First-principles data

Within r²SCANh, AgPO3 (R-3) is found to have a computed smallest direct gap of 2.514 eV.
ScHf2Fe9 (R-3m) (-1.5% uniaxial strain along [0001]) was studied in PET-OMat-S (machine-learned potential), where its volume equals 13 Å³ per atom.
Within r²SCAN, LaNi3PtIn6 (#38) is found to have a volume of 19 Å³ per atom.
TaPt3 (#221) (+2% biaxial strain in the (110) plane, other dimensions held) was studied in LAK, where its density of states within about 0.2 eV of the Fermi level equals 1.210 states/eV per atom and its mean Fermi velocity equals 2.534 10⁵ m/s.
Fe4Pt3Mn (Pmmm) was studied in r²SCAN+rVV10, where its magnetic moment equals 2.2 μB per atom.
MoCu3Te4 (#215) was studied in HSE06, where its lowest optical phonon at the zone centre (negative if imaginary) equals 53.35 cm⁻¹.
Ca3LaS4 (Cmmm) was studied in PET-OMAD-S (machine-learned potential), where its bulk modulus equals 68 GPa.
ordered Sr2Zn0.5Cd0.5Si2OS6 (#81) was studied in r²SCAN+D3(BJ)-ATM, where its volume equals 23 Å³ per atom.